Computed values

Task: estimate the r2SCAN result for the (100) surface of NiAuSn2 in Pmmn (3.8 Å film).
Answer: WF 4.57 eV

Q: What does r2SCAN give for the (110) surface of PtNi2CuAl4 in P4mm (4.1 Å film)?
A: The WF is 4.80 eV.

Q: What does r2SCAN give for a (100) surface slab of Mn2Ga5 (about 9 Å thick) (remark: doubtful)?
A: The WF is 4.13 eV.

Q: What does r2SCAN give for the (110) surface of Ta3MoN4 in P2/m (7.5 Å film)?
A: The WF is 4.38 eV.

Task: estimate the HSE06 result for the (110) surface of TiTa2 in I4/mmm (13.9 Å film).
Answer: WF 4.79 eV

Q: What does TM give for the (100) surface of MgTiNi in P4/nmm (6.0 Å film)?
A: The WF is 3.75 eV.

Q: What does HSE12s give for the (001) surface of α-Po (9.9 Å film)?
A: The WF is 4.38 eV.

Q: What does BEEF-vdW give for the (010) surface of CoFe2Se4 in C2/m (3.5 Å film) (remark: doubtful)?
A: The WF is 5.11 eV.

Task: estimate the r²SCAN+D3(BJ)-ATM result for the (10-10) surface of Mg3RhAg2 in P-3m1 (11.8 Å film).
Answer: WF 3.73 eV

Task: estimate the WC result for the (010) surface of V3Al in Cmmm (6.4 Å film).
Answer: WF 4.68 eV

Task: estimate the r2SCAN result for the (110) surface of MnCoPtGa in F-43m (4.2 Å film).
Answer: WF 4.55 eV

Task: estimate the PBEsol result for the (010) surface of Hf2WTiO8 in Cmm2 (10.1 Å film).
Answer: WF 3.87 eV